Calculated properties

| compound | system | method | remark | log10 of that cell's dilute-gas permeability in mol/(m s Pa) at 25 °C | log10 of that cell's dilute-gas permeability in mol/(m s Pa) at 200 °C | log10 of that cell's dilute-gas permeability in mol/(m s Pa) at 400 °C | log10 of that cell's dilute-gas permeability in mol/(m s Pa) at 900 °C |
|---|---|---|---|---|---|---|---|
| densified a-SiO2 | one NO molecule, at one supercell's bottleneck, ringed by 7 Si and 7 O atoms and centred 1.9 Å from the nearest atom of the empty host, with a closest N–O contact of 2.23 Å | transition-state theory on r2SCAN+rVV10 | not checked against measurements; the glass is a bond-switching model; the search can miss sites where the gas takes an electron or reacts; a lower path may be missing; uncertain by an order of magnitude or more; a real film may be far more permeable | -50.3 | -37.6 | -31.2 | -24.5 |